Simulation summary

When Bi3Al2Ga [No. 156] is calculated with PET-OMat-S (machine-learned potential), the B_0 is 37 GPa.

We ran GGA-PBEsol on CaYSe2 [P63/mmc] and found that its formation energy is -1.89 eV atom⁻¹.

When Magnéli phase V9O17 ((001) plane strained biaxially by +1.5%, remaining dimensions unchanged) is calculated with r²SCAN (remark: doubtful: the cells may differ in a second way, such as a distortion that only some of them made, so their differences needn't come from the stated change), the average nearest-neighbor distance ⟨d_NN⟩ is 1.858 Å, the shortest O–neighbor distance in the first coordination shell is 1.732 Å and the distance from O to its farthest first-shell neighbor is 2.148 Å.

We ran GGA-PBEsol on Mn7Ag2Ru3 [No. 156] and found that its N(E) within ~0.4 eV of E_F is 1.181 states/eV per atom, its spin polarization ratio near the Fermi energy is -3.32 % and its largest on-site spin moment is 0.640 Bohr magnetons.